Computed values

Compound, measured, Functional, Remark, Heat of formation [eV atom⁻¹]
CdI2-type cobalt diiodide, "formation enthalpy -87.86 kJ/mol, or -0.30355 eV/atom (298 K)", revPBE+D3, D3 may have made this false, -0.03